DFT results

With GGA-PBEsol, we obtain for monoclinic AlNbO<sub>4</sub> (C2/m) (under +1.5% shear between [100] and [010]) (remark: doubtful) a hole conductivity effective mass (directional harmonic mean) of 2.841 m_0. With r²SCAN, we obtain for cubic ScPb<sub>2</sub>TaO<sub>6</sub> (P = 3 GPa) a hole conductivity effective mass (directional harmonic mean) of 0.490 m_0. Calculations on Tl<sub>3</sub>SeO<sub>4</sub>F (I4/mcm) (+2.4% axial strain in the [001] direction) with r²SCAN yield a hole conductivity effective mass (directional harmonic mean) of 0.862 m_0, an energy relative to the unstrained structure of 0.820 meV per atom and a uniaxial stress (+ tensile, − compressive) of 0.684 GPa. Calculations on Si<sub>2</sub>HCl<sub>5</sub> (P2<sub>1</sub>/c) (P = 1.5 GPa) with vdW-DF2 yield a hole conductivity effective mass (directional harmonic mean) of 2.371 m_0. Calculations on ordered PbMgS<sub>0.5</sub>Se<sub>1.5</sub> (P4mm) with WC yield a hole conductivity effective mass (directional harmonic mean) of 0.317 m_0. Calculations on ZnAlInS2Te2 (C2) with PBEsol+D3(BJ) yield a hole conductivity effective mass (directional harmonic mean) of 0.277 m_0. Calculations on CsRbWO<sub>4</sub> (I-4) with r²SCAN (remark: doubtful) yield a hole conductivity effective mass (directional harmonic mean) of 8.389 m_0. Calculations on C<sub>5</sub>H<sub>12</sub>Cl<sub>2</sub>N<sub>4</sub>OZn (P-1) with DFT-LDA yield a hole conductivity effective mass (directional harmonic mean) of 3.575 m_0. Calculations on C<sub>10</sub>H<sub>6</sub>Se<sub>2</sub> (P-1) (P = 1 GPa) with r²SCAN+D3(BJ) yield a hole conductivity effective mass (directional harmonic mean) of 1.732 m_0. Calculations on double perovskite Ba<sub>2</sub>YSbO<sub>6</sub> (under +6.75% shear between [110] and [001]) with r²SCAN (remark: doubtful) yield a hole conductivity effective mass (directional harmonic mean) of 1.461 m_0. Calculations on CaTaNO2 (Imma) with GGA-PBEsol yield a hole conductivity effective mass (directional harmonic mean) of 0.260 m_0. With r²SCAN, we obtain for NaCl (+1.5% equibiaxial strain in (110)) a hole conductivity effective mass (directional harmonic mean) of 1.400 m_0, an energy relative to the unstrained structure of 0.614 meV per atom and a mean in-plane stress σ<sub>∥</sub> (positive = tensile) of 0.554 GPa. Calculations on Ca<sub>3</sub>GeO<sub>5</sub> (P-43m) (-0.5% equibiaxial strain in (001)) with GGA-PBEsol (remark: doubtful) yield a hole conductivity effective mass (directional harmonic mean) of 1.970 m_0. With DFT-LDA, we obtain for C<sub>8</sub>H<sub>18</sub>N<sub>2</sub>Te<sub>4</sub> (C2/m) (P = 1 GPa) a hole conductivity effective mass (directional harmonic mean) of 4.044 m_0. Calculations on NaSbTe<sub>2</sub> (P1) (P1 site ordering, fraction of unlike pairs = 58%) with DFT-LDA yield a hole conductivity effective mass (directional harmonic mean) of 0.821 m_0. With HSE06+D3(BJ), we obtain for C10H24Cu2N4O8 (P-1) (at 2 GPa) (remark: not the ground state; doubtful) a hole conductivity effective mass (directional harmonic mean) of 2.227 m_0. Calculations on GeClBr (C2/m) with rev-vdW-DF2 (remark: doubtful) yield a hole conductivity effective mass (directional harmonic mean) of 1.690 m_0. Calculations on CdS (R3m) (-3% axial strain in the [1-100] direction) with r²SCAN yield a hole conductivity effective mass (directional harmonic mean) of 0.416 m_0, an energy relative to the unstrained structure of 3.555 meV per atom and a uniaxial stress (+ tensile, − compressive) of -1.353 GPa. When unstrained CdS (wurtzite, P63mc) is measured, the hole mass is 0.8 m_e. With rVV10, we obtain for C4H5BrN2O (P-1) (at 3 GPa) a hole conductivity effective mass (directional harmonic mean) of 2.333 m_0. Calculations on TlMgBiI<sub>6</sub> (P312) with GGA-PBEsol (remark: doubtful) yield a hole conductivity effective mass (directional harmonic mean) of 0.763 m_0. Calculations on SnTiO3 (Amm2) with r²SCAN yield a hole conductivity effective mass (directional harmonic mean) of 0.485 m_0. With GGA-PBEsol, we obtain for YScTl<sub>2</sub>Se<sub>4</sub> (P-1) (ordered, space group P-1) a hole conductivity effective mass (directional harmonic mean) of 0.217 m_0 and a ΔE relative to the P2/m configuration of -2.623 meV per atom. Calculations on TlInB<sub>2</sub>O<sub>6</sub> (R-3) (-3% (11-20) biaxial strain, out-of-plane dimension fixed) with DFT-LDA yield a hole conductivity effective mass (directional harmonic mean) of 1.261 m_0, an energy relative to the unstrained structure of 23.15 meV per atom and a mean in-plane stress σ<sub>∥</sub> (positive = tensile) of -12.32 GPa. Calculations on C<sub>8</sub>H<sub>4</sub>Cl<sub>2</sub>N<sub>2</sub> (C2/c) (P = 2 GPa) with rVV10 yield a hole conductivity effective mass (directional harmonic mean) of 1.498 m_0. Calculations on ordered Ba<sub>0.5</sub>Sr<sub>0.5</sub>ZrO<sub>3</sub> (Amm2) (+1% equibiaxial strain in (100)) with GGA-PBEsol (remark: doubtful: the result may have an error that comes from the set-up or the analysis) yield a hole conductivity effective mass (directional harmonic mean) of 1.385 m_0. With TASK, we obtain for α-B (+1.6% [11-20] uniaxial strain, lateral dimensions fixed) a hole conductivity effective mass (directional harmonic mean) of 0.249 m_0. When unstrained B (β-rhombohedral, R-3m) is measured, the hole mass is 1.8 m_e. Calculations on BeMnS<sub>2</sub> (I-42d) with LAK yield a hole conductivity effective mass (directional harmonic mean) of 2.413 m_0, a max. atomic spin moment m<sub>s</sub> of 4.352 μ_B and a median ħω of optical transitions of 7.529 eV. With TASK, we obtain for B<sub>6</sub>NAs<sub>5</sub> (Pmm2) a hole conductivity effective mass (directional harmonic mean) of 0.207 m_0. With r²SCAN, we obtain for Pb<sub>3</sub>Cd<sub>2</sub>S<sub>5</sub> (I4/mmm) a hole conductivity effective mass (directional harmonic mean) of 0.262 m_0. Calculations on ordered In<sub>0.5</sub>Ga<sub>0.375</sub>Al<sub>0.125</sub>Sb (P-4m2) with r²SCAN (remark: doubtful: the gap is so narrow that the bands may be inverted) yield a hole conductivity effective mass (directional harmonic mean) of 0.043 m_0. Calculations on NaZrPO<sub>5</sub> (C2/c) (+3.6% equibiaxial strain in (001)) with DFT-LDA (remark: doubtful) yield a hole conductivity effective mass (directional harmonic mean) of 0.886 m_0. Calculations on MgMoN<sub>2</sub> (P6<sub>3</sub>mc) with r²SCAN yield a hole conductivity effective mass (directional harmonic mean) of 0.700 m_0 and a median ħω of optical transitions of 4.296 eV.